r²SCAN run on B3W3Zr2 in Cmcm finished: magnetic moment = 0.00 μB per atom
r²SCAN run on LaN in P63/mmc finished: magnetic moment = 0.00 μB per atom
r2SCAN+rVV10 run on CIn in P-3m1 finished: magnetic moment = 0.00 μB per atom
r²SCAN run on Ti2RuO6 in P42/mnm finished: magnetic moment = 0.00 μB per atom
r2SCAN+rVV10 run on monoclinic AsGe finished: magnetic moment = 0.00 μB per atom
r²SCAN run on Au6Hf5In7 in P3m1 finished: magnetic moment = 0.00 μB per atom
r²SCAN run on Cu3GaO3 in P1 finished: magnetic moment = 0.00 μB per atom
PBEsol run on AgS2Sb in P4122 finished: magnetic moment = 0.00 μB per atom
r2SCAN+U run on Cu3FLi4NiO7 in R3m finished: magnetic moment = 0.00 μB per atom
r2SCAN+rVV10 run on Sc2MgGeP4 in P21/m finished: magnetic moment = 0.00 μB per atom
r2SCAN+U run on BaCoInO4 in P1 (remark: the magnetic order is undecided) finished: magnetic moment = 0.19 μB per atom
r²SCAN run on AgOPt3 in Pmmm (remark: the magnetic order is undecided) finished: magnetic moment = 0.07 μB per atom
r2SCAN+rVV10 run on CuInGe2P4 in Pmn21 finished: magnetic moment = 0.00 μB per atom
r²SCAN run on Ga2HfO5 in P21/c finished: magnetic moment = 0.00 μB per atom
r2SCAN+rVV10 run on Cu2S2V in P63/mmc finished: magnetic moment = 0.00 μB per atom
r2SCAN+rVV10 run on GeS6Ti2Zn in Pmn21 finished: magnetic moment = 0.00 μB per atom
r2SCAN+rVV10 run on AgAsSe in Pnma finished: magnetic moment = 0.00 μB per atom
r2SCAN+rVV10 run on HgPdSe4Tl4 in I-4 finished: magnetic moment = 0.00 μB per atom
PBEsol run on Ni2ThZr5 in Amm2 finished: magnetic moment = 0.00 μB per atom
HSE06 run on NpO4Zr in I41/amd finished: magnetic moment = 0.00 μB per atom
r²SCAN run on Ge2Ru3V in P-3m1 finished: magnetic moment = 0.00 μB per atom
r2SCAN+rVV10 run on C2O5Rh in P-1 finished: magnetic moment = 0.00 μB per atom
r2SCAN+U run on Cu12Mo3O36S5 in Pm (remark: the magnetic order is undecided) finished: magnetic moment = 0.00 μB per atom
r2SCAN+rVV10 run on BPSe3Te in R3m finished: magnetic moment = 0.00 μB per atom